DFT results

compound, space group, method, result
RbGaBP2O8(OH), #14, DFT-r2SCAN, number of electrons in occupied 4p states per Rb atom 6.0; occupied Rb 4p band center relative to the valence band maximum -8.14 eV; number of electrons in occupied 4s states per Ga atom 0.5; occupied Ga 4s band center relative to the valence band maximum -7.26 eV; number of electrons in occupied 4p states per Ga atom 0.8; occupied Ga 4p band center relative to the valence band maximum -5.02 eV
ZrAsS, #71, DFT-r2SCAN, number of electrons in occupied 4d states per Zr atom 2.8; number of electrons in occupied 4s states per As atom 1.6; occupied As 4s band center relative to the Fermi level -10.82 eV; number of electrons in occupied 4p states per As atom 3.5; occupied As 4p band center relative to the Fermi level -2.92 eV; number of electrons in occupied 3p states per S atom 4.6
Ba2CrN3, P-1, DFT-r2SCAN, number of electrons in occupied 5p states per Ba atom 5.9; occupied Ba 5p band center relative to the valence band maximum -13.11 eV; number of electrons in occupied 3d states per Cr atom 4.3; occupied Cr 3d band center relative to the valence band maximum -3.52 eV; number of electrons in occupied 2p states per N atom 4.2; occupied N 2p band center relative to the valence band maximum -3.04 eV
VMn2As4, #12, DFT-r2SCAN, number of electrons in occupied 3d states per V atom 3.9; occupied V 3d band center relative to the Fermi level -1.93 eV; number of electrons in occupied 3d states per Mn atom 5.7; occupied Mn 3d band center relative to the Fermi level -2.94 eV; number of electrons in occupied 4s states per As atom 1.7; occupied As 4s band center relative to the Fermi level -11.10 eV
Cu3O3F, #2, DFT-r2SCAN, number of electrons in occupied 3d states per Cu atom 9.2; occupied Cu 3d band center relative to the valence band maximum -2.92 eV; number of electrons in occupied 2p states per O atom 5.0; occupied O 2p band center relative to the valence band maximum -3.97 eV; number of electrons in occupied 2p states per F atom 5.7; occupied F 2p band center relative to the valence band maximum -4.89 eV
K3UNb2O9, P-3m1, r²SCAN+U, number of electrons in occupied 3p states per K atom 5.9; occupied K 3p band center relative to the valence band maximum -12.25 eV; number of electrons in occupied 6d states per U atom 1.6; occupied U 6d band center relative to the valence band maximum -3.72 eV; number of electrons in occupied 5f states per U atom 2.5; occupied U 5f band center relative to the valence band maximum -1.55 eV
Rb4NaNp3S8, R-3m, r²SCAN+rVV10, number of electrons in occupied 4p states per Rb atom 6.0; occupied Rb 4p band center relative to the Fermi level -11.51 eV; number of electrons in occupied 6d states per Np atom 2.2; number of electrons in occupied 5f states per Np atom 4.0; occupied Np 5f band center relative to the Fermi level -1.15 eV; number of electrons in occupied 3p states per S atom 4.8
BaZnOTe, #186, r²SCAN+rVV10, number of electrons in occupied 5p states per Ba atom 5.9; occupied Ba 5p band center relative to the valence band maximum -11.71 eV; number of electrons in occupied 3d states per Zn atom 9.9; occupied Zn 3d band center relative to the valence band maximum -6.25 eV; number of electrons in occupied 2p states per O atom 5.4; occupied O 2p band center relative to the valence band maximum -2.00 eV